DFT results

Calculations on Na5O5U [No. 12] with HSE06 yield a calculated band gap of 2.91 eV.

Calculations on C10H12N4O5 [P-1] with HSE06 yield a calculated band gap of 5.60 eV.

Calculations on CaF4Mn [No. 125] with HSE06 yield a calculated band gap of 6.12 eV.

With r2SCAN+rVV10, we obtain for ordered Cs2Rb0.5Na0.5Bi [No. 187] a calculated band gap of 0.11 eV.

With r2SCAN, we obtain for Al2Cr2V3 [No. 166] a calculated band gap of 0.00 eV.

Calculations on AsO3Tl [No. 163] with r2SCAN+rVV10 yield a calculated band gap of 2.46 eV.

Calculations on NaGaGeO4 [I-4] with HSE06 yield a calculated band gap of 5.23 eV.

Calculations on La2LiS6U [No. 14] with HSE06 yield a calculated band gap of 2.72 eV.